| Compound | Space group | Method | Formation energy per atom [eV/atom] |
|---|---|---|---|
| ordered Sc2Te2.5Se0.5 | C2 | hybrid DFT (HSE06) | -1.50 |
| ordered Cs0.25Rb0.25K0.5I | P2/m | r2SCAN+rVV10 | -1.90 |